Calculated properties

PrSc3(BO3)4 [C2/c], (10-2) surface, ending in half a plane of B4O12 over PrSc3, from the bulk band edges by hybrid DFT (HSE06) (remark: 4f levels left out) -> ionization potential 8.67 eV
KAs₄O₆(N₃) [P6/mmm], (112̄0) face, a half-occupied layer of O termination above KAs₄O₂N₃ by DFT (r2SCAN) -> empty surface states below conduction bottom 0.24 eV, tensile surface stress averaged over directions -0.5 N/m